Computed values

[r²SCAN with a full core hole] In-Ga-Zn oxide (amorphous, 4:1:1 metal atomic ratio), mean spectrum of 8 random O atoms, pristine structure from quench run 2, 1 eV line broadening, absolute energy scale set by the measured peak of ZnO (remark: such values missed their lab check; a learned potential made the glass): onset of the O K-edge absorption (where the cross-section reaches 0.25 Mb) = 531.82 eV, centroid of the O K-edge absorption (over 528 to 548 eV) = 538.43 eV, peak energy of the O K-edge absorption (1st of 2 peaks) = 534.6 eV, peak energy of the O K-edge absorption (2nd of 2 peaks) = 536.7 eV
[r2SCAN meta-GGA] cubic Mo (No. 229), stretched equally in all directions within (100), thickness unconstrained: distance between the Mo-Mo neighbours that the load stretches most (at 8.5% biaxial strain) = 3.420 Å, distance between the Mo-Mo neighbours that the load stretches most (at 9% biaxial strain) = 3.435 Å, distance between the Mo-Mo neighbours that the load stretches most (at 9.5% biaxial strain) = 3.451 Å, distance between the Mo-Mo neighbours that the load stretches most (at 10% biaxial strain) = 3.467 Å
[r²SCAN on r²SCAN+rVV10 geometries] dried amorphous SiO2, with strained, exposed Si and 1.4 free OH per nm², Hf atom (in Cl3Hf; bonded to 3 Cl, and to O of the surface) of reacted HfCl4 (split into Cl3Hf (on O) and Cl (on Si)), coverage 0.69 per nm² (remark: one small patch, and a learned potential made the glass; the surface is metastable, as it has a lower form; other products may be lower): Bader charge of Hf (ground state) = 2.39 e, Bader charge of Hf (with the core hole, counting its charge) = 2.44 e, adsorbate's gain of Bader electrons with the core hole (which overstates the charge transfer) = 0.25
[r2SCAN meta-GGA] amorphous InGaZnO₄ (a-InGaZnO₄), O atom (bonded to 2 In, 1 Ga and 1 Zn; 2.96 Å from the defect) at interstitial H (charge -1; as H on metal; nearest metals Ga at 1.6 Å, In at 2.5 Å, In at 2.8 Å, In at 3.1 Å and Ga at 3.2 Å) (remark: not checked against measurements; a learned potential made the glass; usually not the lowest form at this charge; without the cell's charged background, about 0.2 eV higher per unit of positive charge; with the core hole its sign may differ): initial-state O 1s binding-energy shift (relative to its element's mean in the defect-free film) = 0.04 eV, initial-state O 1s binding-energy shift (relative to the same atom without the defect) = -0.03 eV